First-principles data

[DFT (LDA)] W4SiC3 [Fmm2] (remark: doubtful: it includes the strain energy of another functional's geometry): mixing energy relative to WC and WSi in the P-6m2 structure = 340.0 meV per atom